Simulation summary

compound	space group	theory	result
La4Al5Br2	Cmmm	DFT-r2SCAN	colour parameter L* 73; CIELAB red-green coordinate a* -3; colour coordinate b* 6; CIE 1976 a,b chroma 7
Ca2Rh3CuSb4	P-4m2	DFT-r2SCAN	density ρ 7.29 g cm⁻³